amorphous SiO2 with 4.1 OH per nm², bis(cyclopentadienyl)dihydridomolybdenum adsorbed, 1.45 nm² cell; optB88-vdW//r²SCAN+rVV10 (remark: not checked against measurements; one patch of a glass that a learned potential made; the slab has a lower form); energy of molecular adsorption, with negative values meaning bound -1.42 eV